DFT results

* Mo_4 adsorbed on Cl-covered α-cristobalite SiO2(101) (4.9 Cl/nm²): r²SCAN+rVV10 (remark: this method missed its lab check; reactions weren't searched for, so a lower one may exist) energy of a form that breaks surface bonds, relative to the lowest intact form -2.25 eV